Calculated properties

When Ba2Mg2MnF10 (C2/m) is calculated with r2SCAN+U, the heat of formation is -3.82 eV per atom.